Q: What does r2SCAN with HSE06 band edges give for an oxygen vacancy in trigonal AlSiO3 (P-31m, no. 162)?
A: The zero-phonon line energy E_ZPL for capture of an electron by the defect with charge +1 is 4.57 eV, the lattice relaxation energy for electron capture by the +1 charge state is 1.57 eV, the ⟨ħω⟩ (e⁻ capture, initial q = +1) is 67 meV, the HR factor S, lower limit (e⁻ capture, charge state +1) is 23.5, the classical barrier height E_b for radiationless electron capture at defect charge +1 is 1.42 eV and the peak emission energy E_em for electron capture at charge +1 (if radiative) is 2.99 eV.